Calculated properties

unsupported 6-cation-layer ZrO2 (100) slab cleaved from the centrosymmetric orthorhombic Pbcn phase, indexed using lattice parameters 5.0, 5.6 and 5.2 Å, applied biaxial strain of +1.5%, nothing adsorbed
functional: r2SCAN+rVV10
remark: this method missed its lab check; the Pbcn crystal isn't quite a minimum
interlayer relaxation between cation layers 1 and 2 relative to the bulk (numbered from the surface, averaged over both faces): -1.2 %
interlayer relaxation between cation layers 2 and 3 relative to the bulk (numbered from the surface, averaged over both faces): 0.5 %
interlayer relaxation between cation layers 3 and 4 relative to the bulk (numbered from the surface, averaged over both faces): -0.2 %

free-standing HfO2 slab (parent phase: antipolar orthorhombic Pbca, orientation: (211), cation layers: 3), indices based on a 10.0 × 5.2 × 5.0 Å unit cell, bare surfaces
functional: r2SCAN+rVV10
remark: this method missed its lab check
interlayer relaxation between cation layers 1 and 2 relative to the bulk (numbered from the surface, averaged over both faces): 0.4 %

free-standing Hf0.5Zr0.5O2 slab (parent phase: antipolar orthorhombic Pbca, orientation: (201), cation layers: 3), indexed with a = 10.0 Å, b = 5.2 Å, c = 5.1 Å, alternating Hf/Zr layers, no adsorbates
functional: r2SCAN+rVV10
remark: this method missed its lab check; the film left that phase as it relaxed, and what it became depends on the search
deviation of the cation interplanar spacing d_1,2 from its bulk value (planes indexed from the higher-vacuum-level surface): -8.3 %
deviation of the cation interplanar spacing d_2,3 from its bulk value (planes indexed from the higher-vacuum-level surface): -8.0 %